crystal  space group  system  method  result
HfLu  P-6m2  on the lattice of HfZr  DFT (PBE)  density of states within about 0.2 eV of the Fermi level 1.226 states/eV per atom; mean Fermi velocity 2.822 10⁵ m/s
AgHf2  I4/mmm  under 1.5 GPa pressure  SCAN  density of states within about 0.2 eV of the Fermi level 0.367 states/eV per atom; mean Fermi velocity 5.064 10⁵ m/s
S  Pm-3m  +1.5% uniaxial strain along [111], other dimensions held  vdW-DF-C09  density of states within about 0.2 eV of the Fermi level 0.469 states/eV per atom; mean Fermi velocity 14.71 10⁵ m/s
NbSnTiSe6  Cm  -  rev-vdW-DF2  density of states within about 0.2 eV of the Fermi level 0.341 states/eV per atom
SnNbBa2O6  P4/mmm  +0.75% isotropic strain within the (001) plane  revPBE  density of states within about 0.2 eV of the Fermi level 0.110 states/eV per atom
Sn2FeTi5  Amm2  under 15 GPa pressure  DFT (PBEsol)  density of states within about 0.2 eV of the Fermi level 0.987 states/eV per atom; spin polarisation near the Fermi level 18.91 %; largest spin moment on one atom 1.115 μB
Ga3In2Hf3  P-6m2  -  DFT (LDA)  density of states within about 0.2 eV of the Fermi level 0.559 states/eV per atom
Nb2TiHfSi4  Pm  (100) biaxial strain, ε_∥ = +1.5%, ε_⊥ = 0  rev-vdW-DF2  density of states within about 0.2 eV of the Fermi level 0.517 states/eV per atom
TaTi2C3  P-3m1  -  DFT (PBE)  density of states within about 0.2 eV of the Fermi level 0.251 states/eV per atom
TiZrN2  R-3m  under 10 GPa pressure  DFT (PBEsol)  density of states within about 0.2 eV of the Fermi level 0.383 states/eV per atom
CrTiB3  Cmcm  -  optB88-vdW  density of states within about 0.2 eV of the Fermi level 0.427 states/eV per atom; spin polarisation near the Fermi level 41.33 %; largest spin moment on one atom 1.112 μB
Mn2NiCu  R3m  -  DFT (r2SCAN)  density of states within about 0.2 eV of the Fermi level 1.189 states/eV per atom; mean Fermi velocity 2.467 10⁵ m/s